Simulation summary

According to GAM, a neutral Cd-site vacancy (site 2 of 4) in Zn$_3$Cd$_4$S$_6$Se (R3m) (42-atom cell) (remark: doubtful: the moment doesn't fit the electron count, so bands are partly filled on this k-mesh) has a net spin moment of the cell of 0.535 μB and a largest spin moment on one atom of 0.092 μB.
At the r2SCAN+D3(BJ) level, Bi substituting for Se (site 1 of 4) in Mg3Cd3Se4Te2 (P3m1) (1 in 16) (remark: doubtful: the moment doesn't fit the electron count, so bands are partly filled on this k-mesh) shows a net spin moment of the cell of 0.778 μB and a largest spin moment on one atom of 0.232 μB.
At the DFT (PBEsol) level, O-site N (5-fold site) in TaLi$_3$O$_4$ (P2/c) (1 in 16) (remark: doubtful) shows a net spin moment of the cell of 0.999 μB.
At the PBEsol+D3(BJ) level, Bi-site Pb in BiCsSe$_2$ (R-3m) (1 in 7) (remark: doubtful: the moment doesn't fit the electron count, so bands are partly filled on this k-mesh) shows a net spin moment of the cell of 0.849 μB and a largest spin moment on one atom of 0.097 μB.
According to EV93, neutral S on the Hg site in Zn$_2$HgS$_2$Te (P3m1) (24-atom cell) (remark: doubtful: the moment doesn't fit the electron count, so bands are partly filled on this k-mesh) has a net spin moment of the cell of 0.664 μB and a largest spin moment on one atom of 0.209 μB.
At the DFT (r2SCAN) level, a neutral K-site vacancy (6-fold site) in K$_2$AsHF$_6$ (P1) (30-atom cell) shows a net spin moment of the cell of 1 μB and a largest spin moment on one atom of 0.212 μB.
At the mBEEF level, Na substituting for Lu (site 2 of 2) in Lu2SiO5 (P21/c) (1 in 8) shows a net spin moment of the cell of 2 μB and a largest spin moment on one atom of 0.513 μB.
According to DFT-LDA, Cr-site Sc in hexagonal CrSi$_2$ (1 in 9) (remark: doubtful: the moment doesn't fit the electron count, so bands are partly filled on this k-mesh) has a net spin moment of the cell of 0.533 μB and a largest spin moment on one atom of 0.103 μB.
According to DFT (PBEsol), C-site P (site 2 of 8) in Ti$_3$Si$_5$C$_8$ (P3m1) (3.12% P) has a net spin moment of the cell of 1 μB and a largest spin moment on one atom of 0.127 μB.
According to DFT (r2SCAN), a neutral interstitial H atom in MnLiSb (P4/nmm) (24-atom cell) has a net spin moment of the cell of 1 μB and a largest spin moment on one atom of 4.353 μB.
According to DFT (r2SCAN), Cu-site Zr in CuBS$_2$ (I-42d) (1 in 10) (remark: doubtful: the moment doesn't fit the electron count, so bands are partly filled on this k-mesh) has a net spin moment of the cell of 2.628 μB and a largest spin moment on one atom of 0.970 μB.
According to PBEsol+U, a neutral interstitial Cu atom in V$_2$CoK$_2$O$_7$ (P-42$_1$m) (24-atom cell) has a net spin moment of the cell of 7 μB and a largest spin moment on one atom of 2.643 μB.
At the BLYP level, neutral Pt on the Ag site (8-fold site) in PtAg$_3$F$_7$ (Cm) (33-atom cell) shows a net spin moment of the cell of 0.998 μB and a largest spin moment on one atom of 0.451 μB.
At the r2SCAN+rVV10 level, a neutral Mg-site vacancy (next to 4 S) in Cd$_2$Mg$_2$S$_3$Se (Cm) (32-atom cell) shows a net spin moment of the cell of 1.94 μB and a largest spin moment on one atom of 0.354 μB.
At the LAK level, a neutral Ca-site vacancy (site 2 of 3) in Ca$_5$As$_4$P$_4$ (C2/m) (26-atom cell) shows a net spin moment of the cell of 2 μB and a largest spin moment on one atom of 0.265 μB.
According to DFT (r2SCAN), Ge-site In in CdK$_2$GeO$_4$ (I-4) (1 in 4) has a net spin moment of the cell of 1 μB and a largest spin moment on one atom of 0.174 μB.
At the r2SCAN+rVV10 level, I-site Se (site 2 of 5) in CdI$_2$ (P-3m1) (1 in 30) shows a net spin moment of the cell of 1 μB and a largest spin moment on one atom of 0.562 μB.
At the DFT (PBEsol) level, Bi-site Mg in BiCoAsO$_5$ (P-1) (1 in 4) shows a net spin moment of the cell of 11 μB and a largest spin moment on one atom of 2.564 μB.
According to DFT (PBEsol), Br-site S in TaCl$_3$Br (Immm) (1 in 8) has a net spin moment of the cell of 1 μB and a largest spin moment on one atom of 0.453 μB.
According to DFT (r2SCAN), Sb substituting for Cr in WMo2Cr (F-43m) (1 in 8) (remark: doubtful) has a net spin moment of the cell of 0.989 μB and a largest spin moment on one atom of 0.695 μB.
At the DFT (r2SCAN) level, a neutral I-site vacancy (4-fold site) in BiBa$_4$I$_5$ (Immm) (30-atom cell) shows a net spin moment of the cell of 1 μB and a largest spin moment on one atom of 0.040 μB.
At the AM05 level, Nb-site Re in Nb$_2$SrBa$_3$O$_9$ (P-3m1) (16.7% Re) shows a net spin moment of the cell of 1.999 μB and a largest spin moment on one atom of 1.290 μB.
At the revM11 level, Zn-site Ta in wurtzite ZnS (1 in 18) shows a net spin moment of the cell of 3 μB and a largest spin moment on one atom of 1.705 μB.
At the DFT (PBEsol) level, Sr-site Hf (9-fold site) in Ruddlesden–Popper Ti$_2$Sr$_3$O$_7$ (I4/mmm) (8.33% Hf) (remark: doubtful: the moment doesn't fit the electron count, so bands are partly filled on this k-mesh) shows a net spin moment of the cell of 0.890 μB and a largest spin moment on one atom of 0.107 μB.
According to GAM, a neutral In-on-P antisite (site 1 of 3) in In4Al2P3As3 (P3m1) (48-atom cell) (remark: doubtful) has a net spin moment of the cell of 0.222 μB and a largest spin moment on one atom of 0.038 μB.
According to MGGAC, Si-site B in CoCs$_2$SiO$_4$ (Cmc2$_1$) (1 in 4) has a net spin moment of the cell of 13 μB and a largest spin moment on one atom of 2.909 μB.
According to DD-RSH-CAM, Sn-site Ga in SnCd$_2$SiO$_6$ (R3) (1 in 4) has a net spin moment of the cell of 1 μB and a largest spin moment on one atom of 0.177 μB.
At the DFT (r2SCAN) level, N-site Si (6-fold site) in Mg$_3$BN$_3$ (P4/mmm) (1 in 24) (remark: doubtful: the moment doesn't fit the electron count, so bands are partly filled on this k-mesh) shows a net spin moment of the cell of 1.222 μB and a largest spin moment on one atom of 0.333 μB.
According to hybrid DFT (HSE06), Co-site Pt in AlFeCo$_2$ (Fm-3m) (1 in 16) has a net spin moment of the cell of 41.06 μB and a largest spin moment on one atom of 3.222 μB.
At the DFT (PBEsol) level, Ni substituting for Sn in L12 Pt3Sn (Pm-3m) (1 in 8) (remark: doubtful) shows a net spin moment of the cell of 1.815 μB.
At the DFT-LDA level, Al-site Fe (site 3 of 3) in Al$_3$In$_3$P$_5$Sb (Pm) (1 in 6) (remark: doubtful: the moment doesn't fit the electron count, so bands are partly filled on this k-mesh) shows a net spin moment of the cell of 4.168 μB and a largest spin moment on one atom of 2.979 μB.
At the DFT (r2SCAN) level, O-site C (3-fold site) in orthorhombic perovskite ZrCaO$_3$ (1 in 24) shows a net spin moment of the cell of 2 μB.